- Ca4Sn3O10 (I4/mmm): MACE-MPA-0 (machine-learned potential) (remark: without LO-TO splitting) highest zone-center phonon 750 cm-1
- Zr2N2BrI (Pmm2): r2SCAN+D3(BJ) (remark: without LO-TO splitting) highest zone-center phonon 648 cm-1
- VTiTaSi3 (Imm2): PET-OMat-S (machine-learned potential) (remark: without LO-TO splitting) highest zone-center phonon 393 cm-1
- Ag3In4 (C2/m): SevenNet-0 (machine-learned potential) (remark: without LO-TO splitting) highest zone-center phonon 149 cm-1
- VAg3 (Pm-3m): SevenNet-0 (machine-learned potential) (remark: without LO-TO splitting) highest zone-center phonon 216 cm-1
- Sr3Sc2Cr2As2O5 (I4/mmm): SevenNet-l3i5 (machine-learned potential) (remark: without LO-TO splitting) highest zone-center phonon 629 cm-1
- YRuZn4 (F-43m): rVV10 (remark: without LO-TO splitting) highest zone-center phonon 290 cm-1
- Fe5Ge3 (I4/mcm): SevenNet-l3i5 (machine-learned potential) (remark: without LO-TO splitting) highest zone-center phonon 363 cm-1
- UAsTe (P4/nmm), +4.5% biaxial strain parallel to (001): PBEsol (remark: without LO-TO splitting) highest zone-center phonon 180 cm-1
- Ru3Sn4 (R-3m): PBEsol (remark: without LO-TO splitting) highest zone-center phonon 195 cm-1
- Rb3NbSeTe3 (R3m): optB88-vdW (remark: without LO-TO splitting) highest zone-center phonon 304 cm-1
- Ir2TiCuAl2 (P4mm): PET-OMat-S (machine-learned potential) (remark: without LO-TO splitting) highest zone-center phonon 363 cm-1
- TaNb2VN4 (Pmm2): PET-OMAD-S+D3(BJ) (machine-learned potential) (remark: without LO-TO splitting) highest zone-center phonon 663 cm-1
- ScIn2AlN4 (I4/mmm): MACE-MPA-0 (machine-learned potential) (remark: without LO-TO splitting) highest zone-center phonon 520 cm-1
- FeIr4Mg3 (P4/mmm): PBEsol (remark: without LO-TO splitting) highest zone-center phonon 379 cm-1
- FrK2Au3Sb2 (R-3m): PET-MAD-S 1.6 (machine-learned potential) (remark: without LO-TO splitting) highest zone-center phonon 185 cm-1
- TiSTe (P2/m): rVV10 (remark: without LO-TO splitting) highest zone-center phonon 336 cm-1
- ordered Hg0.75Mg0.25S (Amm2): PBEsol (remark: without LO-TO splitting) highest zone-center phonon 331 cm-1
- WRu2Al8 (C2/m): PET-MAD-S 1.6 (machine-learned potential) (remark: without LO-TO splitting) highest zone-center phonon 396 cm-1
- KNaLiNiO2 (I-4m2): PET-OMat-S (machine-learned potential) (remark: without LO-TO splitting) highest zone-center phonon 648 cm-1
- RbK4CuAs2 (R-3m): PET-MAD-S 1.6 (machine-learned potential) (remark: without LO-TO splitting) highest zone-center phonon 254 cm-1
- Rh3Te2 (R32): PBEsol (remark: without LO-TO splitting) highest zone-center phonon 226 cm-1
- Cd3SbBr3 (Pm): MACE-MPA-0 (machine-learned potential) (remark: without LO-TO splitting) highest zone-center phonon 177 cm-1
- RuPd3Ni2Si3 (Amm2): HSE06 (remark: without LO-TO splitting) highest zone-center phonon 402 cm-1